DFT results

Calculations on C$_\text{i}$-As$_\text{C}$ in C in Fd$\bar{3}$m, #227 (energetically preferred configuration in each charge state) with r2SCAN meta-GGA yield a relaxation volume (charge 0) of 21.3 Å³, a slope of the formation energy with tensile biaxial strain in the (001) plane (charge 0, minimum over orientations) of -1279 meV/%, a slope of the formation energy with tensile biaxial strain in the (001) plane (charge 0, maximum over orientations) of -645 meV/%, a slope of the formation energy with tensile strain under uniaxial stress along [110] (charge 0, minimum over orientations) of -695 meV/% and a slope of the formation energy with tensile strain under uniaxial stress along [110] (charge 0, maximum over orientations) of -262 meV/%.